First-principles data

| compound | symmetry | case | functional | remark | result |
|---|---|---|---|---|---|
| β-Si3N4(0001) surface with 6.0 NH2/nm² and 6.0 NH/nm² | - | reaction N-H* + Sn(iPr)(NMe2)3 → N-Sn(iPr)(NMe2)2* + HNMe2 (first ligand exchange), simulation cell of area 1.50 nm² | transition-state theory on rev-vdW-DF2//r²SCAN+rVV10 | r2SCAN+rVV10 missed its lab check on barriers | log10 of the rate constant of crossing the barrier in s⁻¹ (from the adsorbed state, 100 °C) -1.1; log10 of the rate constant of crossing the barrier in s⁻¹ (from the adsorbed state, 200 °C) 1.8; log10 of the rate constant of crossing the barrier in s⁻¹ (from the adsorbed state, 300 °C) 3.7; log10 of the rate constant of crossing the barrier in s⁻¹ (from the adsorbed state, 400 °C) 5.0 |
| N vacancy with added O near the interface of SiO2 on Si3N4 (model 2) | - | z = 0.0 Å into amorphous Si3N4, with z = 0 at interface 1 | HISS | one site in one model; the defect moves or rebonds away from this site; includes a wider rearrangement of the stack; its rebonding leaves an atom further out short of a bond; an unsure charge correction; not checked against measurements | binding energy (positive if bound) relative to a free O atom (Fermi level at the VBM of amorphous Si3N4) 5.64 eV |
| H3PO4-promoted aqueous hydrolysis of the B–O bond in the borosilicate glass model cluster B(OH)F–OSi(OH)3 | - | associative attack at 1 molar etchant, with 3 more water molecules included explicitly | r²SCAN-D4/SMD//B3LYP-D4 | this method missed its lab check; no saddle was found, so a constrained structure stands in for it | Gibbs energy of the fourth transition state relative to the separated reactants (B-O breaks, 25 °C) 32.2 kJ/mol |
| gaseous Pd(OH)(dmap) | - | name: (1-dimethylamino-2-propoxo)(hydroxo)palladium | ωB97X-D3(BJ) | - | zero-point energy 5.117 eV |
| Ta at the Σ7 (321)[-111] symmetric tilt grain boundary in fcc Ir | - | one solute atom per 0.83 nm² | DFT (r2SCAN) | only its sign was checked against measurements | Rice-Wang change in the work of separation per solute atom (negative if embrittling) (solute left where the cleavage finds it) 0.26 eV; change in the work of separation per area (solute left where the cleavage finds it) 0.05 J/m² |
| Sc-doped polar orthorhombic HfO2 (Pca2₁) with Sc on 6.25% of cation sites and charge-compensating vacancies on 1.56% of O sites | - | (001) layer, +1% biaxial strain, one quasi-random Hf30Sc2O63 structure, lowest polarization-inversion path found with no constraint on the path, 32 formula units | HSE06 on r²SCAN+rVV10 geometries | not checked against measurements; the path passes a structure below both polar states | switching barrier 35.5 meV per formula unit |
| perovskite BaTiO3 with 1 Si for Ti in 8 formula units | - | stress-free, space group Cm, pseudocubic axes a ≤ b ≤ c, single domain at 0 K and fixed strain | r²SCAN+rVV10 with PBEsol's Born charges and ε∞ | this method missed its lab check; functionals give different forms of the perovskite cell; functionals disagree over twofold along one direction; functionals disagree on how polar it is; the cell is polar, so this may be a frozen ferroelectric's response | middle principal static permittivity 30.0; highest principal static permittivity 66.0 |
| NbAl3 | I4/mmm | Os on Al's site, the lowest of the inequivalent sites, rich limits set by the pure elements or spontaneous vacancies, ignoring other compounds | PBEsol on r²SCAN geometries | not checked against measurements | solution energy (Nb-rich, Os from bulk Os) 1.05 eV; solution energy (Al-rich, Os from bulk Os) 1.62 eV |
| AuAl2 | Fm-3m | Co migration by the vacancy mechanism, on Al's site, paired with a vacancy of Al | DFT (r2SCAN) | not checked against measurements | solute-vacancy binding energy (positive if they attract) 0.31 eV |
| hafnon (hafnium silicate) | - | nitrogen–nitrogen complex (NO–NO), charge -1, spin 1/2, about C1 symmetry, nucleus: Hf with 7 O at 2.10 to 2.34 Å and 1 N at 2.19 Å, 4.74 Å from the atom with the most spin | PBEsol on HSE06 geometries | this charge is never the stable one | net spin on the atom (in its Voronoi cell) 0.013 electrons |
| a Si dangling bond (backed by three Si) near the interface of HfSiO4 on Si(001) | - | 0.5 Å into the Si from interface 2, the lower (001) face of Si against HfSiO4, total charge 0, reaction: Si-Cl + H2O → Si-OH + HCl | DFT (r2SCAN) | one path at one site in one model; more than one step, with one saddle converged; not checked against measurements | energy of the transition state relative to the neutral passivated site alone and H2O in the gas 0.77 eV |
| luzonite Ga3AlAs4 | P-43m | Ti on Al's site, an ordered alloy | r²SCAN with HSE06 band edges | this method missed its lab check | highest stable charge 1 e; lowest stable charge -1 e |
| gaseous Mn(CO) | - | name: carbonylmanganese | binary-encounter-Bethe (BEB) theory on G0W0 levels//ωB97X-D3(BJ) | not checked against measurements | total electron-impact ionization cross section at 50 eV 7.25 Å²; total electron-impact ionization cross section at 70 eV 7.41 Å²; total electron-impact ionization cross section at 100 eV 7.16 Å²; total electron-impact ionization cross section at 200 eV 5.86 Å²; total electron-impact ionization cross section at 500 eV 3.65 Å²; total electron-impact ionization cross section at 1000 eV 2.29 Å² |
| amorphous GeO2 network | - | one HF molecule | rev-vdW-DF2 on r²SCAN+rVV10 geometries | not checked against measurements; a learned potential made the glass | solution energy at the lowest site (from the free gas, negative if bound, median over 5 cells) -0.53 eV |
| cubic zinc-blende ZnO with 16.7% of the cations substituted by Co | - | fully relaxed Zn40Co8O48 supercell, one special quasi-random structure | r²SCAN+rVV10 | an electronic state is unsure | mean Bader charge of Zn 1.28 e; mean Bader charge of Co 1.27 e; mean Bader charge of O -1.28 e |
| an O vacancy near the interface of amorphous Al2O3 on monolayer WSe2 | - | 5.8 Å into the amorphous Al2O3 from interface 1, at a site bonded to 4 Al, Fermi level at the VBM of monolayer WSe2, against O2 molecules | HSE06+D3(BJ) | one site in one model; not checked against measurements | formation energy (charge +1) 5.32 eV; formation energy (charge 0) 6.58 eV |
| clean Co(0001) surface | - | surface Co atom (bonded to 9 Co, and to Se of the adsorbate; 0.1 Å above the adsorbate-free surface's top heavy atom; one of 3 alike) beside reacted H2Se (split into Se (on Co) and 2 × H (on Co)), adsorbed at an areal density of 1.19/nm² | r²SCAN ΔSCF on r²SCAN+rVV10 geometries | its lab check passed, but had no case like this; other products may be lower; about the mean of a spin-split line | core-level Co 2p3/2 binding-energy shift (relative to the substrate's own line) -0.13 eV; initial-state part of the Co 2p3/2 shift (relative to the substrate's own line) -0.10 eV; final-state (screening) part of the Co 2p3/2 shift (relative to the substrate's own line) -0.03 eV |
| otherwise H-passivated (110) surface of Si | - | band of the bend of SiH bonded to three Si (8 modes per cell) at the reacting site after the step SiCl4(g) → SiCl3* + Cl* (at two bonded surface atoms (bare Si and bare Si)), simulation cell of 1.3 nm² | rev-vdW-DF2 | the product may have lower forms | harmonic wavenumber (intensity-weighted mean) 609 cm-1 |
| the reaction Sc(Me-amd)3* → Sc(CH3NC(CH3)NCH2)(Me-amd)2* + H* on Al/Sc-terminated Al3Sc(111) precovered with 6.9 CH3 per nm² | - | 2.03 nm² cell, Me-amd: N,N'-dimethylacetamidinate | harmonic transition-state theory on optB88-vdW//rev-vdW-DF2 | the same calculation in rev-vdW-DF2 missed its lab check on clean surfaces' barriers; may be too fast, as any rise to the separated fragments isn't counted | log10 of the forward rate constant in s⁻¹ (200 °C) -1.4; log10 of the forward rate constant in s⁻¹ (300 °C) 1.1; log10 of the forward rate constant in s⁻¹ (400 °C) 2.9; log10 of the reaction probability per collision from the gas (300 °C, if the layer doesn't block it) -8.3 |
| missing arsenic atom near the interface of In0.5Ga0.5As coherently grown on InP(001) | - | 0.8 Å into In0.5Ga0.5As from interface 1, local environment 1 Ga + 3 In | HISS | one site in one model; a metastable level in HSE06; the same calculation in HSE06 missed its lab check | transition level above valence band of In0.5Ga0.5As (+3/+2) 0.13 eV |
| ordered Hf0.5Zr0.5O2 | Pc | nitrogen–tantalum complex (NO–TaHf), polar orthorhombic phase, alternating Hf/Zr (001) layers, charge state +2, O site coordinated by 2 Hf (2.04–2.13 Å) and 1 Zr (2.17 Å) | DFT (r2SCAN) | such values missed their lab check, which had only other elements | initial-state Zr 3d binding-energy shift from the perfect crystal (one atom 2.8 Å from the defect's centre) 0.29 eV; initial-state Hf 4f binding-energy shift from the perfect crystal (one atom 3.1 Å from the defect's centre) 0.14 eV; initial-state Zr 3d binding-energy shift from the perfect crystal (one atom 3.4 Å from the defect's centre) 0.23 eV |
| Zn2SnO4 (P4122) with In on 6.25% of the Zn sites (1.5×10²¹ cm⁻³) | - | periodic array of neutral dopants, site beside 6 O, at the undoped r2SCAN lattice, a competing form, moved to the site beside 4 O, site symmetry 2 | DFT (r2SCAN) | not checked against measurements | energy relative to the preferred form with site symmetry 2 0.04 eV; mean nearest-neighbor distance of In 2.065 Å; shortest nearest-neighbor distance of In 2.051 Å; longest nearest-neighbor distance of In 2.079 Å; displacement of In from the lattice site 0.00 Å |
| α-Al2O3 | R-3c | Ca on Al's site next to N on O's site, charge -1, spin 1/2, about C1 symmetry, nucleus: Al with 5 O at 1.87 to 1.99 Å and 1 N at 1.90 Å, 1.9 Å from the atom with the most spin | hybrid DFT (HSE06) | the isotropic part lacks core polarization | principal ²⁷Al hyperfine value (smallest in size) -27.2 MHz; principal ²⁷Al hyperfine value (middle in size) -30.4 MHz; principal ²⁷Al hyperfine value (largest in size) -30.9 MHz |
| cleavage of the N,N'-dimethylacetamidinate ligand from adsorbed AlH2(Me-amd) on Al/Ru-terminated RuAl(110) (both fragments remaining adsorbed) | - | Me-amd: N,N'-dimethylacetamidinate | r²SCAN+rVV10//rev-vdW-DF2 | the same calculation in rev-vdW-DF2 missed its lab check; only an estimate, as no saddle converged; the slab's lower magnetic state isn't used; further bonds break past the saddle | activation barrier from the adsorbed reactant 1.60 eV; energy of the transition state relative to the gas-phase reactant -2.82 eV |